Calculated properties

When an isolated pair of neutral Ar and Rb atoms (lowest electronic state found, positive if the Rb end is positive) is calculated with scalar-relativistic r2SCAN, the permanent dipole moment (PDM) at R = 0.2 Å is 1.32 D, the permanent dipole moment (PDM) at R = 0.25 Å is 0.88 D, the permanent dipole moment (PDM) at R = 0.3 Å is 0.55 D, the permanent dipole moment (PDM) at R = 0.35 Å is 0.06 D, the permanent dipole moment (PDM) at R = 0.4 Å is 0.04 D and the permanent dipole moment (PDM) at R = 0.45 Å is 0.40 D.
When gaseous AlBr3(PMe3) is calculated with PBE0-D3(BJ), the molecular dipole is 7.49 D, the highest occupied molecular orbital eigenvalue, ε$_{HOMO}$ is -7.68 eV, the computed E$_{LUMO}$ − E$_{HOMO}$ is 7.02 eV, the ZPE is 310.7 kJ/mol, the standard entropy S° at 298 K is 498 J/(mol K) and the harmonic vibrational frequency of the most intense IR band is 448 1/cm.
We ran ωB97M-V without VV10//ωB97X-D3(BJ) on gaseous RuH(PF3)3 (name: hydridotris(trifluorophosphine)ruthenium) and found that its μ$_{tot}$ is 1.92 D.
When gaseous Pb(acac)2 (from the crystal with space group P21/c, 4 formula units per primitive cell) is calculated with rev-vdW-DF2, the total dipole moment μ$_{tot}$ is 1.96 D, the lowest ω$_{harm}$ is 30 1/cm and the mean r(Pb–O) is 2.333 angstrom.